r2SCAN shifted to the HSE06 gap + SOC predicts that KTl2TaSe4 (I-42m) has a calculated absorption threshold measured from the band-gap energy of 0.22 eV, an optical absorption edge at 10 μm⁻¹ (direct transitions only) of 3.07 eV, a 589 nm absorption coefficient due to k-conserving transitions of 0.00 per μm and a limiting efficiency of a 0.5-micrometre-thick solar cell based on the direct absorption spectrum of 7.1 %.